Crystal & Symmetry & Theory & Energy of mixing from RhAsS and CoAsS in the P213 structure [meV/atom] \\
\hline
CoRhAs$_{2}$S$_{2}$ & P2$_{1}$ & DFT-LDA & 16.82 \\